Computed values

## ErNiO2 (space group R-3m, #166)
PBEsol+DMFT results
remark: not the ground state
largest paramagnetic-state d-shell local moment at long times: 1.026 μB
largest instantaneous d-shell moment m_inst: 1.163 μB